Calculations on the (100) surface of Au6Pd3Mn2 [C2/m] (film thickness 8.6 Å) with r2SCAN yield a total magnetic moment per atom of 0.86 μB per atom.

With PBEsol, we obtain for the (11-20) surface of LaFe2Si [R3m] (7.8 Å film) a total magnetic moment per atom of 0.69 μB per atom.

Calculations on a (001) slab of silver nickelate (AgNiO2) (~7 Å thick, indexed on the ordered crystal's axes) with HSEsol yield a total magnetic moment per atom of 0.25 μB per atom.

With r²SCAN+rVV10, we obtain for the (11-20) surface of ZnVSrF6 [P312] (film thickness 5.4 Å) a total magnetic moment per atom of 0.33 μB per atom.